* Si0.5Ge0.5(100)-(2×1) with one H on each dimer atom, after exchanging 4.9 H per nm² for Br, 1.23 nm² cell: r2SCAN+rVV10 (remark: one random arrangement of the alloy) mean net atomic charge (Bader) before modification, surface Si that gains 1 added Br neighbors 0.86 e, mean net atomic charge (Bader) after modification, surface Si with 1 added Br neighbours 0.79 e, mean bond length before surface modification of the Si–Ge and Si–Si backbonds that stay unbroken (surface Si that binds 1 of the added Br atoms) 2.398 Å, mean back-bond length after the modification step for surface silicon bearing 1 added Br (intact bonds to germanium and silicon only) 2.400 Å
* Cu(111) surface carrying 13.7 adsorbed nitrogen atoms per nm², with no termination before adsorption, 0.66 nm² cell: r2SCAN+rVV10 (remark: a rebuilt layer, which a real surface needn't reach) mean net atomic charge (Bader) before modification, surface Cu that gains 2 added N neighbors 0.00 e, mean net atomic charge (Bader) after modification, surface Cu with 2 added N neighbours 0.47 e, initial mean bond distance to back-bonded Cu neighbors, intact bonds, for surface Cu that takes up 2 added N 2.513 Å, mean bond distance from surface Cu carrying 2 added N to its back-bonded Cu neighbours, intact bonds, after modification 2.628 Å